Task: estimate the DFT-r2SCAN result for Cd4SeS3 (Amm2).
Answer: energy of mixing from CdSe and CdS in the P42/mnm structure 4.475 meV/atom

Task: estimate the MACE-MPA-0 (machine-learned potential) result for a neutral Mg-on-Eu antisite in EuMg2Sb2 (P-3m1) (30-atom cell, from the pure elements).
Answer: formation energy 2.07 eV

Task: estimate the r²SCAN+SOC result for the (11-20) facet of La2GaAl2Ge (lanthanum gallium aluminum germanide) (P-6m2, no. 187) (6.5 Å slab).
Answer: work function 3.75 eV

Q: What does DFT-PBEsol give for substitutional zinc on the aluminum site in Ni5Al2Ge (nickel aluminum germanide) (C2/m, no. 12) (1 out of 8) (remark: doubtful: the average over energy may be far from the value at the Fermi level itself, and can even change the other way)?
A: The density of states within about 0.4 eV of the Fermi level is 0.588 states/eV per atom.